| Formula | Symmetry | System | Functional | Remark | Result |
|---|---|---|---|---|---|
| Ba2LaBiO6 | C2/m | -4.5% uniaxial strain along [010], other dimensions held | r2SCAN | - | strain energy Es 21.09 meV atom⁻¹; σ (uniaxial, tension positive) -9.145 GPa |
| MgZnS2 | I-42d | uniaxial [110] strain of +2% | r2SCAN | - | strain energy Es 1.810 meV atom⁻¹; σ (uniaxial, tension positive) 1.367 GPa |
| zircon-type ZrSiO4 | - | (110) in-plane biaxial strain of +4.5%, no out-of-plane cell relaxation | r2SCAN+D3(BJ) | - | strain energy Es 68.22 meV atom⁻¹; mean in-plane stress (negative in compression) 20.34 GPa |
| antifluorite lithia | - | uniaxial [001] strain of -0.5% | r2SCAN | - | strain energy Es 0.230 meV atom⁻¹; σ (uniaxial, tension positive) -0.917 GPa |
| CdGaAsS | R3m | +2% biaxial strain parallel to (0001) | r2SCAN | - | strain energy Es 7.113 meV atom⁻¹; mean in-plane stress (negative in compression) 2.450 GPa |
| La2Ag4ZnIn3 | Amm2 | sheared by +4.5% between the [100] and [010] axes | HSE12 | - | strain energy Es 6.127 meV atom⁻¹; shear stress component 1.682 GPa |
| VPd3 | Pm-3m | +0.75% uniaxial strain along [111] | HISS | not the ground state; doubtful | strain energy Es 0.542 meV atom⁻¹; σ (uniaxial, tension positive) 1.492 GPa |
| K2NaLiSSe | Pmm2 | -0.5% biaxial strain parallel to (100) | PET-MAD-S 1.6+D3(BJ) (machine-learned potential) | - | strain energy Es 0.227 meV atom⁻¹; mean in-plane stress (negative in compression) -0.300 GPa |
| O3-sodium cobalt oxide | - | (0001) in-plane biaxial strain of +2%, no out-of-plane cell relaxation | r2SCAN | - | strain energy Es 9.752 meV atom⁻¹; mean in-plane stress (negative in compression) 8.302 GPa |
| Al6P3AsSb2 | P3m1 | uniaxial [0001] strain of +1% | r2SCAN | - | strain energy Es 1.072 meV atom⁻¹; σ (uniaxial, tension positive) 1.450 GPa |
| MgAg2SnSe4 | I-42m | +1% biaxial strain in the (100) plane | r2SCAN | - | strain energy Es 0.612 meV atom⁻¹; mean in-plane stress (negative in compression) 0.358 GPa |
| Ca4MgTe5 | Immm | +2% biaxial strain in the (001) plane, other dimensions held | PBEsol | - | strain energy Es 7.159 meV atom⁻¹; mean in-plane stress (negative in compression) 1.821 GPa |
| Pb5Se4Te | R-3m | +1% biaxial strain in the (0001) plane | PBEsol | - | strain energy Es 1.276 meV atom⁻¹; mean in-plane stress (negative in compression) 0.692 GPa |
| Al3N2P | Imm2 | (001) in-plane biaxial strain of +1.6%, no out-of-plane cell relaxation | LDA | - | strain energy Es 6.646 meV atom⁻¹; mean in-plane stress (negative in compression) 5.002 GPa |
| GeS2 (germanium(IV) sulfide) | P42/nmc | sheared by +1.2% between the [100] and [001] axes | r2SCAN+D3(BJ) | - | strain energy Es 0.088 meV atom⁻¹; shear stress component 0.151 GPa |
| KSnFI2 | P21/m | +3% biaxial strain parallel to (001) | r2SCAN+D3(BJ) | - | strain energy Es 4.703 meV atom⁻¹; mean in-plane stress (negative in compression) 0.746 GPa |
| Mg2Cd3SSe4 | R3m | +1.5% biaxial strain parallel to (0001) | PBEsol | - | strain energy Es 3.212 meV atom⁻¹; mean in-plane stress (negative in compression) 1.281 GPa |
| ScGa2AlN4 | Pmm2 | uniaxial [100] strain of +1% | SevenNet-l3i5 (machine-learned potential) | - | strain energy Es 0.832 meV atom⁻¹; σ (uniaxial, tension positive) 2.167 GPa |
| cristobalite-type aluminium phosphate | I-4 | uniaxial [100] strain of +1.5% | r2SCAN | - | strain energy Es 0.159 meV atom⁻¹; σ (uniaxial, tension positive) 0.755 GPa |
| RbHgScF6 | P312 | -1.2% uniaxial strain along [11-20] | vdW-DF-C09 | - | strain energy Es 0.190 meV atom⁻¹; σ (uniaxial, tension positive) -0.292 GPa |
| ZB gallium(III) arsenide | - | uniaxial strain ∥ [111]: +3.6%, transverse dimensions constant | Tersoff (force field) | - | strain energy Es 10.98 meV atom⁻¹; σ (uniaxial, tension positive) 4.224 GPa |
| B20 RuGe | P213 | uniaxial [111] strain of +1% | r2SCAN | - | strain energy Es 1.253 meV atom⁻¹; σ (uniaxial, tension positive) 2.949 GPa |
| β-tungsten | - | +1.5% biaxial strain parallel to (001) | spline MEAM (force field) | - | strain energy Es 12.54 meV atom⁻¹; mean in-plane stress (negative in compression) 8.211 GPa |
| Li2AgBiBr6 | R3 | +1% biaxial strain parallel to (0001) | PBEsol | - | strain energy Es 0.644 meV atom⁻¹; mean in-plane stress (negative in compression) 0.385 GPa |
| open-framework Si (Si24) | Cmcm | -1.6% uniaxial strain along [010] | LDA | - | strain energy Es 3.098 meV atom⁻¹; σ (uniaxial, tension positive) -2.922 GPa |
| ZnIn2SnO6 | R3 | uniaxial [0001] strain of -2.4% | PBEsol+D3 | - | strain energy Es 3.341 meV atom⁻¹; σ (uniaxial, tension positive) -3.674 GPa |
| MgTiIrAl | F-43m | (001) in-plane biaxial strain of +2.4%, no out-of-plane cell relaxation | r2SCAN | - | strain energy Es 17.16 meV atom⁻¹; mean in-plane stress (negative in compression) 7.471 GPa |
| 2H-silicon carbide | - | uniaxial [11-20] strain of -0.5% | PET-MAD-S 1.6 (machine-learned potential) | - | strain energy Es 0.374 meV atom⁻¹; σ (uniaxial, tension positive) -2.258 GPa |
| Ag4Cl3Br | I-42m | uniaxial [001] strain of +0.75% | GFN1-xTB (tight binding) | - | strain energy Es 0.047 meV atom⁻¹; σ (uniaxial, tension positive) 0.070 GPa |
| HfZr2N | C2 | uniaxial [100] strain of +1% | MACE-MPA-0 (machine-learned potential) | - | strain energy Es 0.905 meV atom⁻¹; σ (uniaxial, tension positive) 1.621 GPa |
| CuAl2-type In2Cu | I4/mcm | sheared by +3% between the [001] and [100] axes | MACE-MPA-0 (machine-learned potential) | - | strain energy Es 0.702 meV atom⁻¹; shear stress component 0.372 GPa |
| Ca3AlO | Pm-3m | -0.5% uniaxial strain along [110] | LDA | doubtful: the k-mesh, or the interpolation on it, may be too coarse | strain energy Es 0.174 meV atom⁻¹; σ (uniaxial, tension positive) -0.452 GPa |